First-principles data

Compound; Space group; System; Functional; Result
Na2Bi3In3O12; R3; temperature: 300; Boltzmann equation in PET-MAD, on a structure that the potential relaxed and DFT didn't; "share of the lattice thermal conductivity that is tunnelling between modes at 300 K by the Boltzmann equation in a learned potential 19 %; share of the heat-carrying phonons' scattering that is by four-phonon collisions at 300 K by the Boltzmann equation in a learned potential 10 %; free path beyond which half of the heat is carried at 300 K by the Boltzmann equation in a learned potential 41.7 nm"
Be4Pd2Se3S3; P-4m2; temperature: 300; Boltzmann equation in PET-MAD, on a structure that the potential relaxed and DFT didn't; "share of the lattice thermal conductivity that is tunnelling between modes at 300 K by the Boltzmann equation in a learned potential 1 %; share of the heat-carrying phonons' scattering that is by four-phonon collisions at 300 K by the Boltzmann equation in a learned potential 7 %; free path beyond which half of the heat is carried at 300 K by the Boltzmann equation in a learned potential 37.3 nm"
CsPN2; C2/c; temperature: 300; Boltzmann equation in PET-MAD, on a structure that the potential relaxed and DFT didn't; "share of the lattice thermal conductivity that is tunnelling between modes at 300 K by the Boltzmann equation in a learned potential 2 %; share of the heat-carrying phonons' scattering that is by four-phonon collisions at 300 K by the Boltzmann equation in a learned potential 20 %; free path beyond which half of the heat is carried at 300 K by the Boltzmann equation in a learned potential 23.8 nm"
Pb2LuSbO6; C2/c; temperature: 300, grain: 20; Boltzmann equation in PET-MAD, on a structure that the potential relaxed and DFT didn't; "share of the lattice thermal conductivity that is tunnelling between modes at 300 K by the Boltzmann equation in a learned potential 39 %; share of the heat-carrying phonons' scattering that is by four-phonon collisions at 300 K by the Boltzmann equation in a learned potential 16 %; free path beyond which half of the heat is carried at 300 K by the Boltzmann equation in a learned potential 1.9 nm; mean lattice thermal conductivity in grains of 20 nm at 300 K by the Boltzmann equation in a learned potential 1.06 W/(m K)"
PdB2S4; I4/m; temperature: 300; Boltzmann equation in PET-MAD, on a structure that the potential relaxed and DFT didn't; "share of the lattice thermal conductivity that is tunnelling between modes at 300 K by the Boltzmann equation in a learned potential 0.0 %; share of the heat-carrying phonons' scattering that is by four-phonon collisions at 300 K by the Boltzmann equation in a learned potential 3 %; free path beyond which half of the heat is carried at 300 K by the Boltzmann equation in a learned potential 125.9 nm"
PdAu2O4; P4/m; temperature: 300; Boltzmann equation in PET-OMAD, on a structure that the potential relaxed and DFT didn't; "share of the lattice thermal conductivity that is tunnelling between modes at 300 K by the Boltzmann equation in a learned potential 0.0 %; share of the heat-carrying phonons' scattering that is by four-phonon collisions at 300 K by the Boltzmann equation in a learned potential 6 %; free path beyond which half of the heat is carried at 300 K by the Boltzmann equation in a learned potential 137.9 nm"
HfTiS6; P2_1/m; temperature: 300; Boltzmann equation in PET-MAD, on a structure that the potential relaxed and DFT didn't; "share of the lattice thermal conductivity that is tunnelling between modes at 300 K by the Boltzmann equation in a learned potential 2 %; share of the heat-carrying phonons' scattering that is by four-phonon collisions at 300 K by the Boltzmann equation in a learned potential 7 %; free path beyond which half of the heat is carried at 300 K by the Boltzmann equation in a learned potential 49.7 nm"
Ba4Ta2WO12; R-3m; temperature: 300; Boltzmann equation in PET-MAD, on a structure that the potential relaxed and DFT didn't; "share of the lattice thermal conductivity that is tunnelling between modes at 300 K by the Boltzmann equation in a learned potential 13 %; share of the heat-carrying phonons' scattering that is by four-phonon collisions at 300 K by the Boltzmann equation in a learned potential 8 %; free path beyond which half of the heat is carried at 300 K by the Boltzmann equation in a learned potential 11.5 nm"
Na2TlYO4; P2/c; temperature: 300; Boltzmann equation in PET-MAD, on a structure that the potential relaxed and DFT didn't; "share of the lattice thermal conductivity that is tunnelling between modes at 300 K by the Boltzmann equation in a learned potential 17 %; share of the heat-carrying phonons' scattering that is by four-phonon collisions at 300 K by the Boltzmann equation in a learned potential 13 %; free path beyond which half of the heat is carried at 300 K by the Boltzmann equation in a learned potential 16.2 nm"
PON; P4_1; temperature: 300; Boltzmann equation in PET-MAD, on a structure that the potential relaxed and DFT didn't; "share of the lattice thermal conductivity that is tunnelling between modes at 300 K by the Boltzmann equation in a learned potential 3 %; share of the heat-carrying phonons' scattering that is by four-phonon collisions at 300 K by the Boltzmann equation in a learned potential 16 %; free path beyond which half of the heat is carried at 300 K by the Boltzmann equation in a learned potential 18.6 nm"
RbNa2TaO4; P3121; temperature: 300; Boltzmann equation in PET-MAD, on a structure that the potential relaxed and DFT didn't; "share of the lattice thermal conductivity that is tunnelling between modes at 300 K by the Boltzmann equation in a learned potential 24 %; share of the heat-carrying phonons' scattering that is by four-phonon collisions at 300 K by the Boltzmann equation in a learned potential 12 %; free path beyond which half of the heat is carried at 300 K by the Boltzmann equation in a learned potential 12.2 nm"
Cs2Cu2TiSe4; P4_2/mcm; temperature: 300; Boltzmann equation in PET-MAD, on a structure that the potential relaxed and DFT didn't; "share of the lattice thermal conductivity that is tunnelling between modes at 300 K by the Boltzmann equation in a learned potential 10 %; share of the heat-carrying phonons' scattering that is by four-phonon collisions at 300 K by the Boltzmann equation in a learned potential 16 %; free path beyond which half of the heat is carried at 300 K by the Boltzmann equation in a learned potential 15.0 nm"
MgZr2I4Cl2; P-3m1; temperature: 300; Boltzmann equation in PET-MAD, on a structure that the potential relaxed and DFT didn't; "share of the lattice thermal conductivity that is tunnelling between modes at 300 K by the Boltzmann equation in a learned potential 1 %; share of the heat-carrying phonons' scattering that is by four-phonon collisions at 300 K by the Boltzmann equation in a learned potential 5 %; free path beyond which half of the heat is carried at 300 K by the Boltzmann equation in a learned potential 50.6 nm"
Ag3BO3; R-3c; temperature: 300; Boltzmann equation in PET-MAD, on a structure that the potential relaxed and DFT didn't; "share of the lattice thermal conductivity that is tunnelling between modes at 300 K by the Boltzmann equation in a learned potential 35 %; share of the heat-carrying phonons' scattering that is by four-phonon collisions at 300 K by the Boltzmann equation in a learned potential 27 %; free path beyond which half of the heat is carried at 300 K by the Boltzmann equation in a learned potential 2.0 nm"
CsMgF3; P6_3/mmc; temperature: 300; Boltzmann equation in PET-MAD, on a structure that the potential relaxed and DFT didn't; "share of the lattice thermal conductivity that is tunnelling between modes at 300 K by the Boltzmann equation in a learned potential 6 %; share of the heat-carrying phonons' scattering that is by four-phonon collisions at 300 K by the Boltzmann equation in a learned potential 29 %; free path beyond which half of the heat is carried at 300 K by the Boltzmann equation in a learned potential 13.9 nm"
Cs3ReN3; C2/m; temperature: 300; Boltzmann equation in PET-MAD, on a structure that the potential relaxed and DFT didn't; "share of the lattice thermal conductivity that is tunnelling between modes at 300 K by the Boltzmann equation in a learned potential 27 %; share of the heat-carrying phonons' scattering that is by four-phonon collisions at 300 K by the Boltzmann equation in a learned potential 17 %; free path beyond which half of the heat is carried at 300 K by the Boltzmann equation in a learned potential 3.6 nm"
Sr4PdO5; C2/c; temperature: 300; Boltzmann equation in PET-MAD, on a structure that the potential relaxed and DFT didn't; "share of the lattice thermal conductivity that is tunnelling between modes at 300 K by the Boltzmann equation in a learned potential 12 %; share of the heat-carrying phonons' scattering that is by four-phonon collisions at 300 K by the Boltzmann equation in a learned potential 6 %; free path beyond which half of the heat is carried at 300 K by the Boltzmann equation in a learned potential 18.8 nm"
Mg2PtO4; Cmmm; temperature: 300; Boltzmann equation in PET-OMAD, on a structure that the potential relaxed and DFT didn't; "share of the lattice thermal conductivity that is tunnelling between modes at 300 K by the Boltzmann equation in a learned potential 1 %; share of the heat-carrying phonons' scattering that is by four-phonon collisions at 300 K by the Boltzmann equation in a learned potential 6 %; free path beyond which half of the heat is carried at 300 K by the Boltzmann equation in a learned potential 44.0 nm"
BaSnF6; R-3; temperature: 300; Boltzmann equation in PET-MAD, on a structure that the potential relaxed and DFT didn't; "share of the lattice thermal conductivity that is tunnelling between modes at 300 K by the Boltzmann equation in a learned potential 13 %; share of the heat-carrying phonons' scattering that is by four-phonon collisions at 300 K by the Boltzmann equation in a learned potential 16 %; free path beyond which half of the heat is carried at 300 K by the Boltzmann equation in a learned potential 5.4 nm"
K3Li2ThP3; C2/m; temperature: 300; Boltzmann equation in PET-MAD, on a structure that the potential relaxed and DFT didn't; "share of the lattice thermal conductivity that is tunnelling between modes at 300 K by the Boltzmann equation in a learned potential 28 %; share of the heat-carrying phonons' scattering that is by four-phonon collisions at 300 K by the Boltzmann equation in a learned potential 15 %; free path beyond which half of the heat is carried at 300 K by the Boltzmann equation in a learned potential 11.8 nm"
Na2SrHgAs2; Pmc2_1; temperature: 300; Boltzmann equation in PET-MAD, on a structure that the potential relaxed and DFT didn't; "share of the lattice thermal conductivity that is tunnelling between modes at 300 K by the Boltzmann equation in a learned potential 37 %; share of the heat-carrying phonons' scattering that is by four-phonon collisions at 300 K by the Boltzmann equation in a learned potential 18 %; free path beyond which half of the heat is carried at 300 K by the Boltzmann equation in a learned potential 3.7 nm"
NaRhO2; R-3m; temperature: 300; Boltzmann equation in PET-MAD, on a structure that the potential relaxed and DFT didn't; "share of the lattice thermal conductivity that is tunnelling between modes at 300 K by the Boltzmann equation in a learned potential 0.0 %; share of the heat-carrying phonons' scattering that is by four-phonon collisions at 300 K by the Boltzmann equation in a learned potential 10 %; free path beyond which half of the heat is carried at 300 K by the Boltzmann equation in a learned potential 68.3 nm"
Li2SrGeS4; I-42m; temperature: 300; Boltzmann equation in PET-MAD, on a structure that the potential relaxed and DFT didn't; "share of the lattice thermal conductivity that is tunnelling between modes at 300 K by the Boltzmann equation in a learned potential 5 %; share of the heat-carrying phonons' scattering that is by four-phonon collisions at 300 K by the Boltzmann equation in a learned potential 8 %; free path beyond which half of the heat is carried at 300 K by the Boltzmann equation in a learned potential 18.9 nm"
MgScAlO4; R3m; temperature: 300; Boltzmann equation in PET-MAD, on a structure that the potential relaxed and DFT didn't; "share of the lattice thermal conductivity that is tunnelling between modes at 300 K by the Boltzmann equation in a learned potential 2 %; share of the heat-carrying phonons' scattering that is by four-phonon collisions at 300 K by the Boltzmann equation in a learned potential 4 %; free path beyond which half of the heat is carried at 300 K by the Boltzmann equation in a learned potential 49.1 nm"
CdSb2S4; Pnma; temperature: 300; Boltzmann equation in PET-OMAD, on a structure that the potential relaxed and DFT didn't; "share of the lattice thermal conductivity that is tunnelling between modes at 300 K by the Boltzmann equation in a learned potential 27 %; share of the heat-carrying phonons' scattering that is by four-phonon collisions at 300 K by the Boltzmann equation in a learned potential 11 %; free path beyond which half of the heat is carried at 300 K by the Boltzmann equation in a learned potential 10.1 nm"
3R-CuRhO2; -; temperature: 300, grain: 20; Boltzmann equation in PET-MAD, on a structure that the potential relaxed and DFT didn't; "share of the lattice thermal conductivity that is tunnelling between modes at 300 K by the Boltzmann equation in a learned potential 0.0 %; share of the heat-carrying phonons' scattering that is by four-phonon collisions at 300 K by the Boltzmann equation in a learned potential 23 %; free path beyond which half of the heat is carried at 300 K by the Boltzmann equation in a learned potential 56.2 nm; mean lattice thermal conductivity in grains of 20 nm at 300 K by the Boltzmann equation in a learned potential 13.1 W/(m K)"
CaMgSi; Pnma; temperature: 300; Boltzmann equation in PET-MAD, on a structure that the potential relaxed and DFT didn't; "share of the lattice thermal conductivity that is tunnelling between modes at 300 K by the Boltzmann equation in a learned potential 4 %; share of the heat-carrying phonons' scattering that is by four-phonon collisions at 300 K by the Boltzmann equation in a learned potential 7 %; free path beyond which half of the heat is carried at 300 K by the Boltzmann equation in a learned potential 24.0 nm"
LaSbO4; C2/c; temperature: 300; Boltzmann equation in PET-MAD, on a structure that the potential relaxed and DFT didn't; "share of the lattice thermal conductivity that is tunnelling between modes at 300 K by the Boltzmann equation in a learned potential 6 %; share of the heat-carrying phonons' scattering that is by four-phonon collisions at 300 K by the Boltzmann equation in a learned potential 6 %; free path beyond which half of the heat is carried at 300 K by the Boltzmann equation in a learned potential 22.9 nm"
Sm3Ga5TiO14; P3; temperature: 300; Boltzmann equation in PET-OMat, on a structure that the potential relaxed and DFT didn't; "share of the lattice thermal conductivity that is tunnelling between modes at 300 K by the Boltzmann equation in a learned potential 41 %; share of the heat-carrying phonons' scattering that is by four-phonon collisions at 300 K by the Boltzmann equation in a learned potential 9 %; free path beyond which half of the heat is carried at 300 K by the Boltzmann equation in a learned potential 5.8 nm; lattice thermal conductivity along a at 300 K by the Boltzmann equation in a learned potential 1.16 W/(m K); lattice thermal conductivity along b at 300 K by the Boltzmann equation in a learned potential 1.16 W/(m K); lattice thermal conductivity along c at 300 K by the Boltzmann equation in a learned potential 1.87 W/(m K)"
Be2TiO4; Fdd2; temperature: 300; Boltzmann equation in PET-MAD, on a structure that the potential relaxed and DFT didn't; "share of the lattice thermal conductivity that is tunnelling between modes at 300 K by the Boltzmann equation in a learned potential 5 %; share of the heat-carrying phonons' scattering that is by four-phonon collisions at 300 K by the Boltzmann equation in a learned potential 2 %; free path beyond which half of the heat is carried at 300 K by the Boltzmann equation in a learned potential 32.6 nm"
KRhO2; R-3m; temperature: 300, grain: 20; Boltzmann equation in PET-MAD, on a structure that the potential relaxed and DFT didn't; "share of the lattice thermal conductivity that is tunnelling between modes at 300 K by the Boltzmann equation in a learned potential 0.0 %; share of the heat-carrying phonons' scattering that is by four-phonon collisions at 300 K by the Boltzmann equation in a learned potential 17 %; free path beyond which half of the heat is carried at 300 K by the Boltzmann equation in a learned potential 62.6 nm; mean lattice thermal conductivity in grains of 20 nm at 300 K by the Boltzmann equation in a learned potential 11.13 W/(m K)"
SrPtF6; R-3; temperature: 300; Boltzmann equation in PET-MAD, on a structure that the potential relaxed and DFT didn't; "share of the lattice thermal conductivity that is tunnelling between modes at 300 K by the Boltzmann equation in a learned potential 11 %; share of the heat-carrying phonons' scattering that is by four-phonon collisions at 300 K by the Boltzmann equation in a learned potential 18 %; free path beyond which half of the heat is carried at 300 K by the Boltzmann equation in a learned potential 6.0 nm"